{"compound": "CdLi2Se2", "space_group": "Pmn2_1, No. 31", "method": "r²SCAN+rVV10", "mass per unit volume [g/cm^3]": 4.23, "E_coh per atom [eV per atom]": 3.11}
{"compound": "O4PbZr", "space_group": "I4_1/a, No. 88", "method": "DFT (r2SCAN)", "B_0 [GPa]": 172}